Crystal, Space group, Case, Theory, Result
Ca2Pt3Zn, R-3m, -, optB86b-vdW, average DOS within approximately ±0.2 eV of the Fermi level 0.320 states/eV per atom
AgCu2AuSn2, I4mm, +5.4% shear strain between [110] and [001], r2SCAN+SOC, average DOS within approximately ±0.2 eV of the Fermi level 0.305 states/eV per atom
ScAu2Zn, Fm-3m, -, HISS, average DOS within approximately ±0.2 eV of the Fermi level 0.379 states/eV per atom; mean magnitude of the group velocity on the Fermi surface 9.337 10⁵ m/s
V5RuGa2, P-4m2, -, GGA-PBEsol, average DOS within approximately ±0.2 eV of the Fermi level 1.088 states/eV per atom; polycrystalline shear modulus in the Voigt-Reuss-Hill approximation 90.89 GPa; Young's modulus E in the Hill approximation 237.8 GPa; C11 352.0 GPa; C12 132.2 GPa; C13 127.2 GPa